Within GGA-PBEsol, trigonal CaBe2P2 (P-3m1, No. 164) is found to have a calculated bandgap of 0.62 eV.
Within GGA-PBEsol, tetragonal Hf8B5C3 (I4/mmm, No. 139) is found to have a calculated bandgap of 0.00 eV.
Within GGA-PBEsol, Fe3Ir8 (C2/m) is found to have a calculated bandgap of 0.00 eV.
Within GGA-PBEsol, the orthorhombic ordered PbS0.2Se0.4Te0.4 (010) surface (Imm2, No. 44) (9.3 Å thick) is found to have a calculated bandgap of 0.54 eV.
Within PBEsol+SOC, a (0001) film of Ru2IrO6 (film thickness ~8 Å, {111}-oriented with respect to the parent cubic axes, S in place of the outermost O) is found to have a calculated bandgap of 0.00 eV.
tetragonal ordered HfSiTe0.5S0.5 (P4mm, No. 99) was studied in LAK, where its calculated bandgap equals 0.00 eV.
Within DFT-LDA, a sheet of monoclinic MnNiS4 (C2/m, No. 12) (1 layer thick) is found to have a calculated bandgap of 0.00 eV.
Within MS-B86bl, orthorhombic TaMo2ReSe8 (Pmm2, No. 25) is found to have a calculated bandgap of 0.00 eV.
A (010) film of LaYIrGa (roughly 10 angstroms thick, using the ordered phase's crystallographic axes, outermost gallium atoms replaced by indium) was studied in vdW-DF-C09, where its calculated bandgap equals 0.00 eV.
A sheet of tetragonal V3Te2 (I4/mmm, No. 139) (1 layer thick) was studied in HSE06+D3(BJ), where its calculated bandgap equals 0.00 eV.
The (110) surface of TaFe (Pm-3m) (4.3 Å film) was studied in HSE06 hybrid DFT, where its calculated bandgap equals 0.00 eV.
the hexagonal NbMnAs (10-10) surface (P-62m, No. 189) (16.7 Å thick) was studied in HSE12s (remark: not the ground state), where its calculated bandgap equals 0.00 eV.
LaCoN3 (C2/m) was studied in r2SCAN meta-GGA, where its calculated bandgap equals 0.68 eV.
Within PBEsol+DMFT, a sheet of CuCN2 (Cmcm) (2 layers) is found to have a calculated bandgap of 0.00 eV.
cubic Y6In2N (Fm-3m, No. 225) was studied in vdW-DF2, where its calculated bandgap equals 0.00 eV.
the Ruddlesden–Popper NaLaTiO4 (100) surface (5.6 Å thick) was studied in HSE12s, where its calculated bandgap equals 4.12 eV.
The (100) surface of Fe2PtNi (I-4m2) (5.5 Å film) was studied in HSE06 hybrid DFT, where its calculated bandgap equals 0.00 eV.
The (10-10) surface of CdGa2HfO6 (P-3m1) (8.9 Å film) was studied in HSEsol, where its calculated bandgap equals 2.80 eV.
tetragonal CsAuBr3 perovskite (I4/mmm, No. 139) was studied in HSE06@PBE, where its calculated bandgap equals 1.05 eV. Experiment gives CsAuBr3 (I4/mmm) an optical gap of 1.6 eV (distorted perovskite, optical reflectivity).
Within PBEsol+D3(BJ), trigonal SnAu2InBi (P3m1, No. 156) is found to have a calculated bandgap of 0.00 eV.
Within GGA-PBEsol, a (100) film of Zr2Ge (~8 Å thick) is found to have a calculated bandgap of 0.00 eV.
Within r2SCAN-L, TiIr2 (Cmmm) is found to have a calculated bandgap of 0.00 eV.
monoclinic Na5InS4 (P2_1/m, No. 11) was studied in HSE06 hybrid DFT, where its calculated bandgap equals 3.09 eV.
the orthorhombic Bi2OSF2 (110) surface (Pmc2_1, No. 26) (10.3 Å thick) was studied in HSE06 hybrid DFT, where its calculated bandgap equals 3.34 eV.
Within N12-SX, L12 titanium trialuminide (Pm-3m, No. 221) is found to have a calculated bandgap of 0.00 eV. In the lab, TiAl3 (phase not stated) shows a band gap of 0 eV (metallic, no gap).
orthorhombic P2S3 (diphosphorus trisulfide) (Pmn2_1, No. 31) was studied in HSE12s, where its calculated bandgap equals 3.34 eV.
TaMn5 (Cmmm) was studied in r2SCAN meta-GGA (remark: doubtful), where its calculated bandgap equals 0.00 eV.
Within r2SCAN meta-GGA, the tetragonal Ti2Nb2CN3 (110) surface (P4/mmm, No. 123) (10.8 Å thick) is found to have a calculated bandgap of 0.00 eV.
A (010) film of KCNS (~13 Å thick, outermost S replaced by Te) was studied in optB88-vdW, where its calculated bandgap equals 3.55 eV.
Within HISS, the trigonal ordered AlP0.25As0.75 (11-20) surface (P3m1, No. 156) (4.0 Å thick) is found to have a calculated bandgap of 3.08 eV.
the monoclinic Ag4In5 (100) surface (C2/m, No. 12) (10.0 Å thick) was studied in v2-sregTM, where its calculated bandgap equals 0.00 eV.
Within HSE06 hybrid DFT, trigonal Cs2BiF6 (P-3m1, No. 164) is found to have a calculated bandgap of 0.00 eV.